Simulation summary

With optB86b-vdW, we obtain for a neutral Se-on-Bi antisite in Cu2BiInSe4 (space group I-42m) (32-atom cell, from the pure elements) (remark: doubtful: it includes the strain energy of another functional's geometry) a formation energy E$_f$ of 1.40 eV.
With r²SCAN, we obtain for the neutral Va$_\text{O}$ defect (next to 1 Mo) in titanium vanadium molybdenum oxide TiV$_2$MoO$_{10}$ (space group P4) (28-atom cell, chemical potentials of the pure elements) a formation energy E$_f$ of 4.05 eV.
Calculations on a neutral O interstitial in PbCd3S4 (space group Pm) (32-atom cell, from the pure elements) with WC (remark: doubtful: it includes the strain energy of another functional's geometry) yield a formation energy E$_f$ of 0.11 eV.
With PET-OMat-S (machine-learned potential), we obtain for the neutral Va$_\text{In}$ defect in barium indium silicide Ba$_5$InSi$_2$ (space group I4/mcm) (32-atom cell, chemical potentials of the pure elements) a formation energy E$_f$ of 0.97 eV.
Calculations on the neutral Va$_\text{Ti}$ defect (next to 3 C, 1 N and 2 O) in Ti$_8$C$_4$NO$_3$ (space group R$\bar{3}$m) (32-atom cell, chemical potentials of the pure elements) with r2SCAN+D3(BJ) (remark: doubtful: it includes the strain energy of another functional's geometry) yield a formation energy E$_f$ of 4.49 eV.
With PBEsol, we obtain for the neutral Hg$_\text{Rh}$ defect in RhHg$_2$ intermetallic (space group P4/mmm) (in the rhodium-rich limit, using a cell of 24 atoms) a formation energy E$_f$ of 0.80 eV.
With PET-MAD-S 1.6 (machine-learned potential), we obtain for the neutral Va$_\text{Ge}$ defect in zirconium niobium germanide Zr$_3$Nb$_2$Ge$_3$ (space group P6$_3$/mcm) (32-atom cell, chemical potentials of the pure elements) a formation energy E$_f$ of 3.57 eV.
Calculations on the neutral P$_\text{Ag}$ defect in rubidium potassium silver phosphide RbKAgP (space group Amm2) (32-atom cell, chemical potentials of the pure elements) with PBEsol yield a formation energy E$_f$ of 0.67 eV.
Calculations on the neutral Va$_\text{Te}$ defect (site 2 of 2) in indium telluride In$_5$Te$_6$ (space group C2/m) (in the indium-rich limit, using a cell of 33 atoms) with HSE06 (remark: doubtful: it includes the strain energy of another functional's geometry) yield a formation energy E$_f$ of 0.78 eV.
Calculations on the neutral Va$_\text{Ag}$ defect in Mg$_9$AgIn$_2$ intermetallic (space group P4/mmm) (48-atom cell, chemical potentials of the pure elements) with r²SCAN yield a formation energy E$_f$ of 1.20 eV.
With PBEsol, we obtain for the neutral Va$_\text{Co}$ defect in FeCo$_2$PtNi$_4$ intermetallic (space group P4mm) (32-atom cell, chemical potentials of the pure elements) a formation energy E$_f$ of 1.81 eV.
Calculations on a neutral aluminum vacancy (V_Al) in hexagonal UPd₂Al₃ (space group P6/mmm) (vs. pure elements, 36 atoms/cell) with BEEF-vdW (remark: not the ground state; doubtful: it includes the strain energy of another functional's geometry) yield a formation energy E$_f$ of 2.06 eV.